{"compound": "non-crystalline In-Ga oxide of metal composition In:Ga = 1:1", "system": "O atom (bonded to 3 In and 1 Ga; to 2 In and 1 Ga without the defect; 3.55 Å from the defect) at interstitial H (charge +1; as a hydroxyl; nearest metals In at 2.7 Å, Ga at 2.7 Å, In at 2.7 Å, Ga at 2.8 Å and In at 2.9 Å)", "method": "r²SCAN", "remark": "not checked against measurements; a learned potential made the glass; includes a lasting rearrangement of the glass; without the cell's charged background, about 0.2 eV higher per unit of positive charge; with the core hole its sign may differ", "initial-state O 1s binding energy relative to the average for oxygen in the defect-free film [eV]": -0.64, "initial-state contribution to the O 1s binding energy shift, referenced to the same atom with no defect present [eV]": -0.07}